r2SCAN gives RbBa<sub>2</sub>IO<sub>6</sub> [R-3] a Rb 4p orbital occupancy per atom of 5.9, a normalized first moment of the occupied Rb 4p projected density of states about the VBM of -8.95 eV, a Ba 5p orbital occupancy per atom of 5.9, a normalized first moment of the occupied Ba 5p projected density of states about the VBM of -10.92 eV, an I 5p orbital occupancy per atom of 1.4 and a normalized first moment of the occupied I 5p projected density of states about the VBM of -5.41 eV.

r2SCAN gives HfIrAl [P-62m] a lightness (L*) of 76, a CIELAB red-green coordinate a* of -4, a CIELAB b* (+ yellow, − blue) of -1 and a C* of 4.

r2SCAN+rVV10 gives Na<sub>2</sub>LiNpI<sub>6</sub> [R3] a J<sub>s</sub> of 0.13 T.

r2SCAN+U gives MgCdCo<sub>2</sub>F<sub>8</sub> [Cmmm] an effective mass of electrons of 0.55 m₀.

r2SCAN predicts that La<sub>2</sub>RhGa [P2<sub>1</sub>/m] has a minimum Rh–Ga interatomic distance of 2.72 Å and a minimum La–Rh interatomic distance of 2.88 Å.

r2SCAN gives CoPd [R-3m] an unscreened free-electron (Drude) plasma energy of 6.96 eV, an unscreened plasma energy (minimum over polarisation directions) of 6.65 eV, a plasmonic quality factor −ε<sub>1</sub>/ε<sub>2</sub> at 633 nm of 0.55, a total solar absorptance of an opaque surface of 29 %, a luminous transmittance of a 10 nm thick film of 19 % and a spectral width of the indefinite-permittivity range of 0.00 eV.

r2SCAN+rVV10 gives Na<sub>2</sub>PuCdSb<sub>2</sub> [Pmc2<sub>1</sub>] a magnitude of m<sub>s</sub>(Pu) with SOC of 5.16 μB and a total spin magnetic moment with spin-orbit coupling of 5.74 μB per formula unit.

r2SCAN+rVV10 predicts that Cs<sub>2</sub>Pu<sub>3</sub>Se<sub>6</sub> [C2/m] has a magnitude of m<sub>s</sub>(Pu) with SOC of 4.41 μB.